Crystal & Space group & System & Method & Result \\
\hline
Cu$_5$Co$_2$ & R$\bar{3}$m & - & optPBE-vdW & average DOS within approximately ±0.2 eV of the Fermi level 0.491 states/eV per atom; spin polarization near the Fermi level -37.12 %; maximum site-projected spin moment 1.585 μB \\
Sr3NbAl2O9 & P-3m1 & neutral Sr vacancy (site 2 of 2), 45-atom cell, from the pure elements & PET-OMat-S (machine-learned potential) & defect formation energy 8.40 eV \\